- cubic indium phosphide (F-43m), (001)-plane biaxial strain: -1%: PBE+D4 calculated direct gap Eg,dir 0.641 eV [lab value: unstrained InP (zincblende, F-43m): band gap = 1.34 eV (300 K, direct)]
- hexagonal MoWS2Se2 (P-6m2), (0001)-plane biaxial strain: -3.6%: GFN1-xTB (tight binding) (remark: doubtful: it relaxed to a cell whose proportions differ from the given one's by over 8%) wavenumber of the lowest-lying optical phonon at the Brillouin zone centre (negative if imaginary) 23.92 cm⁻¹
- cubic CoMnSr2O6 (Fm-3m), -0.8% [110] uniaxial strain: GGA-PBE N(E) within ~0.2 eV of EF 0.752 states/eV per atom, spin polarisation of the electronic states near the Fermi level -14.65 %, max. atomic spin moment ms 2.750 μB, strain energy 0.586 meV atom⁻¹, σ (uniaxial, tension positive) -1.786 GPa
- monoclinic TiTaS2Se2 (C2/m), (100)-plane biaxial strain: +0.75%: PBE+D3(BJ) volume per atom 19.9 Å³ per atom
- Sn2SiGeO8 (Immm), -2.25% biaxial strain in the (001) plane, other dimensions held: PET-MAD-S 1.6 (machine-learned potential) strain energy 25.45 meV atom⁻¹, ⟨σ∥⟩ (tension positive) -18.63 GPa
- tetragonal ZnCuMn2 (P4/mmm): PET-OMat-S (machine-learned potential) (remark: not the ground state) volume per atom 13.4 Å³ per atom
- rhombohedral ScIn3O6 (R3): mBJ effective mass of electrons 0.37 m0
- orthorhombic PbAg2PBr (Cmmm): SCAN N(E) within ~0.2 eV of EF 0.303 states/eV per atom
- orthorhombic TiZr3S8 (Amm2), under an applied pressure of 3 GPa: HSE calculated direct gap Eg,dir 1.365 eV
- rhombohedral CdPbSSe (R3m): GGA-PBE calculated direct gap Eg,dir 1.600 eV
- gallium telluride (GaTe), sheet, -2% in-plane biaxial strain: r²SCAN average nearest-neighbor distance ⟨dNN⟩ 2.540 Å, distance between the outermost atomic planes 5.017 Å, d_min(Ga–first shell) 2.430 Å, longest Ga–neighbour distance in the first coordination sphere 2.650 Å
- TaW4CN4 (P-6m2), +1% biaxial strain in the (0001) plane: LDA (VWN) calculated band-gap energy 0.00 eV
- ReSTe, sheet: GGA-PBEsol (remark: doubtful) E_vac − EF 3.85 eV
- orthorhombic Ni8AuFe3 (Pmmm): r²SCAN N(E) within ~0.4 eV of EF 0.672 states/eV per atom, spin polarisation of the electronic states near the Fermi level -57.00 %, max. atomic spin moment ms 3.243 μB
- trigonal zirconium ditelluride (ZrTe2) (P-3m1): DFT-LDA elastic stiffness coefficient c13 19.32 GPa, elastic stiffness coefficient c33 64.23 GPa, elastic stiffness coefficient c44 24.46 GPa, ν_VRH 0.217
- SnSe2, sheet: HSE ionization potential 6.49 eV
- rhombohedral Nb3ZrN4 (R-3m): GGA-PBEsol (remark: doubtful) N(E) within ~0.2 eV of EF 0.456 states/eV per atom
- trigonal Al2GaInSe6 (P-3m1): GGA-PBEsol ρ_calc 5.037 g cm⁻³, average nearest-neighbor distance ⟨dNN⟩ 2.523 Å, unit-cell parameter a 3.845 Å, lattice constant c 18.34 Å, average distance from the Se site to the atoms in its nearest-neighbour shell 2.537 Å
- orthorhombic strontium hafnate (SrHfO3) (Imma): SevenNet-l3i5 (machine-learned potential) ΔEf -3.40 eV per atom [lab value: SrHfO3 (monoclinic): formation enthalpy = -1783.6 kJ/mol (298 K)]
- monoclinic PbSi2N4 (P21/m): GGA-PBEsol volume per atom 13.0 Å³ per atom
- HfO2 (Pca21), -0.75% biaxial strain in the (001) plane: GGA-PBEsol strain energy 2.042 meV atom⁻¹, ⟨σ∥⟩ (tension positive) -3.759 GPa
- trigonal Zn3SSeTe (P3m1): r²SCAN volume per atom 19.4 Å³ per atom
- tetragonal InGeSbTe4 (I-4m2): GGA-PBE N(E) within ~0.2 eV of EF 0.468 states/eV per atom
- orthorhombic Sn2GeSiTe8 (Pmmm): r²SCAN ΔEf 0.19 eV per atom